Simulation summary

r2SCAN+rVV10 gives the (10-1) surface of GdIn7Se20 (P1) a surface energy per unit area of 0.20 J/m².
DFT-r2SCAN predicts that the bismuth magnesium oxide Bi2MgO6 (P-31m, trigonal) has a D_calc of 7.71 g/cm^3, an E_compound − E_competing phases of 119 meV atom⁻¹ and a cohesion energy of 3.87 eV/atom.
DFT-HSE06 gives LiTeOF5 (C2/m) a theoretical band gap of 5.42 eV.
r2SCAN+D4 gives Ge2TeO6 (P31m) a ΔHf of -1.51 eV/atom.